Simulation summary

DFT-PBEsol gives a neutral N vacancy in LiCa2NSe in P4/mmm (40-atom cell, from the pure elements) an energy of formation of 3.08 eV.
r2SCAN+rVV10 predicts that a substitutional cobalt impurity at the titanium site in TiS in P6_3/mmc (1 of 18 replaced) (remark: doubtful: the cells may be in different spin or electronic states, so their differences needn't come from the stated change) has a substitution energy E_sub of 2.27 eV.
DFT-HSE06 predicts that a substitutional lead impurity at the silicon site in CrB-type ZrSi (1 of 12 replaced) has a DOS within ~0.4 eV of E_F of 0.282 states/eV per atom.
r2SCAN+D3(BJ) gives MgCd2S3 in Immm a theoretical largest energy gap near the Fermi level of 1.200 eV and a theoretical energy gap between occupied and unoccupied states of 1.200 eV.
DFT-PBEsol predicts that Ca3Co4Ga2 (010) in C2/m (6.1 Å thick layer) has a DOS within ~0.2 eV of E_F of 0.967 states/eV per atom, a DOS spin polarization near E_F of -45.36 % and a highest spin moment of any atom of 1.217 μ_B.
DFT-HSE06 gives a substitutional germanium impurity at the silicon site (site 2 of 2) in Ti5Si4 in P4_12_12 (1 of 16 replaced) a DOS within ~0.4 eV of E_F of 0.441 states/eV per atom.
DFT-HSE06 gives Al substituting for Ni in NbNi2Si2 in I4/mmm (1 in 10) a substitution energy E_sub of 0.88 eV.
DFT-HSE06 predicts that Sc3NiGa3Ge2 (10-10) in P-62m (17.2 Å thick layer) has a theoretical energy band gap of 0.00 eV.
DFT-r2SCAN gives a neutral potassium-on-rubidium antisite defect (site 2 of 2) in Rb2KTlBr4 in P2/m (supercell of 32 atoms) an average outward displacement of the defect's nearest neighbors of -0.073 Å and a maximum atomic displacement in the host lattice of 0.078 Å.
WC gives Sr2Ca2Bi2S (100) in I4/mmm (5.2 Å thick layer) (remark: doubtful: it includes the strain energy of another functional's geometry) a specific surface energy of 0.54 J m⁻².
HISS predicts that orthorhombic WP2 (100) (7.9 Å thick layer) has a DOS within ~0.2 eV of E_F of 0.435 states/eV per atom.
MACE-MPA-0 (machine-learned potential) predicts that Pd5PtSn8 in P2/m has an enthalpy of formation of -0.45 eV per atom.
PET-OMat-S (machine-learned potential) predicts that Hf2CSb in P6_3/mmc (remark: without LO-TO splitting) has a maximum zone-center phonon frequency (no LO-TO splitting) of 558 1/cm.
DFT-r2SCAN predicts that Ag8Al in I4/mmm has a DOS within ~0.2 eV of E_F of 0.262 states/eV per atom.
DFT-r2SCAN gives a (001)-cut slab of AgNiO2 (approximately 7 Å thick, indexed in the ordered unit cell, with Na on the outermost Ag sites) (remark: doubtful) an E_vac − E_VBM of 4.22 eV.
r2SCAN+rVV10 gives the (010) surface of In3AsS3 in Cm (10.1 Å film) an electron affinity χ of 4.41 eV.